{"compound": "non-polar orthorhombic (Pbcn) Hf0.5Zr0.5O2 with S on 6.25% of the anion sites", "system": "stress-free, one quasi-random Hf16Zr16O60S4 cell", "method": "r2SCAN+rVV10", "average QTAIM atomic charge of Hf [e]": 2.71, "average QTAIM atomic charge of Zr [e]": 2.66, "average QTAIM atomic charge of O [e]": -1.35, "average QTAIM atomic charge of S [e]": -1.20}
{"compound": "Hf0.5Zr0.5O2 in the antipolar orthorhombic Pbca structure with a non-compensated O vacancy content of 1.56% (per O site)", "system": "clamped to the polar phase's (001) plane at +2% biaxial strain, in its own lowest orientation, one quasi-random Hf16Zr16O63 cell", "method": "r2SCAN+rVV10", "average QTAIM atomic charge of Hf [e]": 2.73, "average QTAIM atomic charge of Zr [e]": 2.61, "average QTAIM atomic charge of O [e]": -1.36}
{"compound": "tetragonal (P42/nmc) HfO2 co-doped with 6.25 at.% La and 6.25 at.% Nb (cation basis)", "system": "clamped to the polar phase's (001) plane at 0% biaxial strain, in its own lowest orientation, one quasi-random Hf28La2Nb2O64 cell", "method": "r2SCAN+rVV10", "remark": "the tetragonal cell is distorted, and is tetragonal only on average", "average QTAIM atomic charge of Hf [e]": 2.73}
{"compound": "AFE Pbca HfO2 containing substitutional N (3.12% of anion sites) and compensating O vacancies (1.56% of O sites)", "system": "clamped to the polar phase's (111) plane at -2% biaxial strain, in its own lowest orientation, Hf32O61N2 cell", "method": "r2SCAN+rVV10", "average QTAIM atomic charge of Hf [e]": 2.71, "average QTAIM atomic charge of O [e]": -1.36, "average QTAIM atomic charge of N [e]": -1.73}